near-interface oxygen vacancy at SiO2/4H-SiC(1-100), interface 2, depth 3.2 Å into a-SiO2, 2 silicon neighbors | TASK (remark: one site in one model; a metastable level in HSE06; not converged with the cell's size; the same calculation in HSE06 missed its lab check) | trap energy ET − EV for the +2/+1 transition, with EV of 4H-SiC: 0.15 eV
alpha-quartz silicon(IV) oxide in P3221, B–B defect pair (B_Si–B_Si), charge -1, spin 1/2, about C1 symmetry, nucleus: O with 2 B at 1.59 to 1.61 Å, with the most spin | HSE06 hybrid DFT | ¹⁷O HFC principal value Aii (lowest in magnitude): 70.6 MHz | intermediate-magnitude principal value of the ¹⁷O hyperfine tensor: 72.7 MHz | oxygen-17 hyperfine interaction tensor eigenvalue farthest from zero: -333 MHz | A_iso^core(¹⁷O): 113 MHz
defect complex V_O + 2 F near the heterointerface of an amorphous Al2O3 film on amorphous InGaZnO4, in the amorphous InGaZnO4, 2.5 Å away from interface 2 | HSE06 hybrid DFT (remark: one site in one model; a nearby site is lower; a lower state of another sort isn't counted; a lower structure may be missing; not checked against measurements) | energy of reaction for passivation, atoms referenced to F2 molecules, Fermi energy at midgap of a-InGaZnO4 (negative = exothermic): -5.24 eV | passivation reaction energy ΔE (reactants 2 HF, product H2, negative if exothermic), EF at amorphous InGaZnO4 midgap: 0.57 eV
wurtzite AlN containing 16.7 at.% lanthanum relative to total cations, (0001) film, in-plane biaxial strain -3%, a single quasi-random Al40La8N48 configuration | DFT-LDA (remark: not checked against measurements) | c-axis longitudinal acoustic velocity with piezoelectric stiffening: 8.93 km/s
anatase TiO2 supercell of 8 formula units with 4 In and 4 Ta substituting for Ti, most stable of the configurations tested, unstressed P2/c structure | HSE06 on r2SCAN+rVV10 geometries (remark: not checked against measurements) | theoretical bandgap energy: 5.3 eV
amorphous In-Ga-Zn oxide (In:Ga:Zn = 4:1:1), 12 non-hydroxyl O atoms (those within 4 Å of the defect) at interstitial H (charge -1; as a hydroxyl; nearest metals Zn at 2.5 Å, In at 2.8 Å, In at 2.8 Å, Ga at 3.0 Å and Ga at 3.1 Å) | r2SCAN meta-GGA (remark: not checked against measurements; a learned potential made the glass; it may ionize in a larger cell; metals trap two of the electrons, and in HSE06 such forms are almost never as stable as charge +1; without the cell's charged background, about 0.2 eV higher per unit of positive charge) | average O 1s XPS binding-energy shift (initial-state approximation, referenced to the same atoms without the defect): 0.01 eV
heavily silicon-doped GaAs (F-43m, 1.4×10²¹ dopant atoms/cm³ on 6.25% of the gallium sites), periodic charge-neutral doping, pristine r2SCAN lattice constants, SOC not included | TASK on r2SCAN geometries (remark: not checked against measurements) | theoretical undoped band-gap energy Eg0: 1.537 eV
gas-phase dissociation Mg(thd)2 → Mg(thd) + thd, thd: 2,2,6,6-tetramethyl-3,5-heptanedionato | PBE0-D3(BJ)//ωB97X-D3(BJ) (remark: not checked against measurements) | dissociation energy at 0 K: 5.36 eV